ilmenite magnesium titanate(10-11), 16.7 Å thick / HISS / ionization potential 7.94 eV
beta-bismuth trifluoride(100), 13.0 Å thick / vdW-DF3-opt1 / ionization potential 7.66 eV
ordered W0.2Mo0.8S0.8Se1.2, sheet / HISS (remark: doubtful) / ionization potential 6.22 eV
ordered Zr0.75Ti0.25Se2 (No. 166), sheet, 1 ML / rVV10 / ionization potential 5.59 eV
ordered PbSe0.5Te0.5(101) (No. 141), 11.2 Å thick / LAK / ionization potential 4.70 eV
scandium aluminate(010) (No. 11), 9.7 Å thick / HSE12s / ionization potential 6.56 eV
NbN (I41md), (110) surface, 6.1 Å film / LDA / ionization potential 3.28 eV
ordered CdS0.6Se0.2Te0.2(010) (No. 44), 8.5 Å thick / r2SCAN / ionization potential 5.55 eV
MgCdZnTe3(010) (No. 8), 8.9 Å thick / HISS+SOC / ionization potential 6.05 eV
BaLa2SnO6(001) (No. 14), 4.4 Å thick / r2SCAN / ionization potential 3.51 eV
K3BAs2(110) (No. 15), 19.0 Å thick / r2SCAN / ionization potential 2.98 eV
Fr2MoOCl5(100) (No. 107), 10.9 Å thick / HSE06 / ionization potential 6.67 eV
HgGa4Sb4Te (R3m), (11-20) surface, 8.7 Å film / HSE06 / ionization potential 5.03 eV
AgCrP2S6 (P2/c), sheet, 1 layer / LDA (remark: not the ground state) / ionization potential 6.02 eV
ZrSHCl (No. 160), sheet, 2-layer / PBEsol (remark: doubtful) / ionization potential 6.70 eV
BSe (R3m), sheet, 2 layers / r2SCAN / ionization potential 5.63 eV
ordered Hg0.25Zn0.75S(11-20) (No. 156), 7.7 Å thick / HISS / ionization potential 7.01 eV
LiTiSi2O6(001) (No. 15), 9.9 Å thick / r2SCAN+D3(BJ) / ionization potential 5.86 eV
MgPtO3 (R3c), (11-20) surface, 5.2 Å film / r2SCAN / ionization potential 6.17 eV
Sr4SbTe2Cl (I4/mmm), (100) surface, 16.3 Å film / PBEsol+D3(BJ) / ionization potential 3.34 eV
Cd2In2O5(11-20) (No. 160), 3.5 Å thick / HSE06 / ionization potential 6.56 eV
GaAl2P2Sb(010) (No. 8), 6.0 Å thick / r2SCAN / ionization potential 5.54 eV
BiGaO3(010) (No. 26), 17.6 Å thick / LDA / ionization potential 5.84 eV
InSb2Se(010) (No. 2), 14.0 Å thick / HSE06 / ionization potential 5.01 eV